DFT results

* monoclinic HfO2, substitutional Y on the Hf site (Y_{Hf}), direction-averaged, q = -1, n_def = 1e20 cm⁻³, carrier-phonon scattering not included: HSE06 (partly with r2SCAN force constants) + T-matrix and Boltzmann transport (remark: the same calculation in r2SCAN missed its lab check on dopants that give free carriers; the defect's scattering is probably a little low; the host's anharmonic force constants fit less well than usual) lattice thermal conductivity at 200 K 19.4 W/(m K), lattice thermal conductivity at 400 K 9.10 W/(m K), lattice thermal conductivity at 600 K 6.16 W/(m K)